DFT (r2SCAN) predicts that rhombohedral La₃InCu₄O₈ (R3̄m) has a density of 5.573 g/cm3, an average nearest-neighbor distance of 1.942 angstrom, a lattice parameter a of 7.454 angstrom, a length of lattice vector c of 16.98 angstrom, an average distance between La and its 6 nearest neighbours of 2.435 angstrom and an average distance between In and its 6 nearest neighbours of 2.241 angstrom. DFT (r2SCAN) gives monoclinic Ba₄Zn₂BiAsSb₂ (Pm) a density of 5.705 g/cm3, an average nearest-neighbor distance of 2.981 angstrom, a lattice parameter a of 8.543 angstrom, a unit cell dimension b of 4.850 angstrom, a length of lattice vector c of 8.815 angstrom and a lattice angle β of the conventional cell of 105.8 degrees. hybrid DFT (HSE06) predicts that Pb5ZnSe6 (C2/m) has a density of 7.849 g/cm3, an average nearest-neighbor distance of 2.852 angstrom, a lattice parameter a of 7.454 angstrom, a unit cell dimension b of 12.72 angstrom, a length of lattice vector c of 7.468 angstrom and a lattice angle β of the conventional cell of 109.7 degrees. DFT (r2SCAN) predicts that GaInP2 (C2/m) has a density of 4.446 g/cm3, an average nearest-neighbor distance of 2.333 angstrom, a lattice parameter a of 13.54 angstrom, a unit cell dimension b of 3.979 angstrom, a length of lattice vector c of 6.933 angstrom and a lattice angle β of the conventional cell of 99.61 degrees. DFT (r2SCAN) predicts that tetragonal Pb₄SbBiO (I4mm) has a density of 9.511 g/cm3, an average nearest-neighbor distance of 2.721 angstrom, a lattice parameter a of 4.883 angstrom, a length of lattice vector c of 17.21 angstrom and a mean first-shell distance at the Pb site of 3.000 angstrom. DFT (r2SCAN) gives orthorhombic Li₃Cu (Pmm2) a density of 2.343 g/cm3, a lattice parameter a of 2.647 angstrom, a unit cell dimension b of 4.523 angstrom and a length of lattice vector c of 4.995 angstrom. DFT (r2SCAN) gives orthorhombic NbRuPdCu (Pmmm) a density of 10.59 g/cm3, an average nearest-neighbor distance of 2.610 angstrom, a lattice parameter a of 3.581 angstrom, a unit cell dimension b of 3.799 angstrom, a length of lattice vector c of 4.195 angstrom and a ⟨dNN⟩ (Pd site, 12-fold coordination) of 2.732 angstrom. DFT (r2SCAN) gives tetragonal ZnAlBO₄ (I4̄) a density of 3.924 g/cm3, an average nearest-neighbor distance of 1.589 angstrom, a lattice parameter a of 4.498 angstrom, a length of lattice vector c of 6.993 angstrom and a mean first-shell distance at the O site of 1.474 angstrom. DFT (r2SCAN) predicts that trigonal Lu₂SSeH₂ (P3̄m1) has a density of 8.639 g/cm3, an average nearest-neighbor distance of 2.367 angstrom, a lattice parameter a of 3.692 angstrom, a length of lattice vector c of 7.540 angstrom and a ⟨dNN⟩ (Lu site, 3-fold coordination) of 2.132 angstrom. DFT (r2SCAN) predicts that cubic Zn₃Y (Pm3̄m) has a density of 6.243 g/cm3, an average nearest-neighbor distance of 2.993 angstrom, a lattice parameter a of 4.232 angstrom and a ⟨dNN⟩ (Zn site, 12-fold coordination) of 2.993 angstrom. hybrid DFT (HSE06) gives CsTl2InCl6 (R3) a density of 3.966 g/cm3, an average nearest-neighbor distance of 2.754 angstrom, a lattice parameter a of 7.909 angstrom, a length of lattice vector c of 20.16 angstrom and a ⟨dNN⟩ (Tl site, 6-fold coordination) of 3.279 angstrom. DFT (r2SCAN) gives tetragonal Ti₂VSi₂ (P4/mbm) a density of 4.668 g/cm3, an average nearest-neighbor distance of 2.453 angstrom, a lattice parameter a of 6.447 angstrom, a length of lattice vector c of 3.472 angstrom and a ⟨dNN⟩ (V site, 4-fold coordination) of 2.531 angstrom. DFT (r2SCAN) gives tetragonal Ti₂NiPd (P4mm) a density of 7.443 g/cm3, an average nearest-neighbor distance of 2.554 angstrom, a lattice parameter a of 3.139 angstrom, a length of lattice vector c of 5.905 angstrom and a ⟨dNN⟩ (Pd site, 9-fold coordination) of 2.681 angstrom. r2SCAN+D3(BJ) gives Sn3SSe5 (P3m1) a density of 5.614 g/cm3, an average nearest-neighbor distance of 2.683 angstrom, a lattice parameter a of 3.797 angstrom, a length of lattice vector c of 18.55 angstrom and a ⟨dNN⟩ (Sn site, 6-fold coordination) of 2.688 angstrom. DFT (r2SCAN) gives rhombohedral MgCdHg₃S₅ (R3m) a density of 5.920 g/cm3, an average nearest-neighbor distance of 2.526 angstrom, a lattice parameter a of 4.153 angstrom, a length of lattice vector c of 50.63 angstrom and a ⟨dNN⟩ (S site, 4-fold coordination) of 2.540 angstrom. DFT (r2SCAN) predicts that orthorhombic AlInN₂ (Pmc2₁) has a density of 5.519 g/cm3, an average nearest-neighbor distance of 1.956 angstrom, a lattice parameter a of 3.294 angstrom, a unit cell dimension b of 5.773 angstrom, a length of lattice vector c of 5.374 angstrom and a ⟨dNN⟩ (In site, 4-fold coordination) of 2.156 angstrom.